With HSE06, we obtain for a Mn–S defect pair (Mn_Ga–S_N) in wurtzite gallium mononitride (P63mc) (net spin 3 μB at charge +2 and 4 μB at charge +1) (remark: the pair isn't bound at some charges; such values missed their lab check) an emission bandwidth at 0 K for electron capture by a center of charge +2 of 0.41 eV.
With DD-r2SCAN, we obtain for Ba substituting for Zr in m-zirconium oxide (net spin 1 μB at charge -1 and 0 μB at charge -2) (remark: one charge is never the lowest (negative U); the host also self-traps holes; such values missed their lab check) a 0 K emission peak width (FWHM) for capture of a VBM hole by the -2 charge state of 0.45 eV.
With DD-r2SCAN, we obtain for C substituting for O in ferroelectric orthorhombic hafnium dioxide (on the O site with 4 Hf neighbours at a mean 2.18 Å, net spin 1 μB at charge -1 and 0 μB at charge -2) (remark: such values missed their lab check) an emission bandwidth at 0 K for electron capture by a center of charge -1 of 0.50 eV and a 0 K emission peak width (FWHM) for capture of a VBM hole by the -2 charge state of 0.49 eV.
Calculations on an O–vacancy defect pair (O_C–v_C) in 4H-carborundum (P63mc) (on the hexagonal site of C and the quasi-cubic site of C, net spin 1 μB at charge +1 and 0 μB at charge 0) with HSE06 (remark: such values missed their lab check) yield an emission bandwidth at 0 K for electron capture by a center of charge +1 of 0.41 eV and a 0 K emission peak width (FWHM) for capture of a VBM hole by the 0 charge state of 0.38 eV.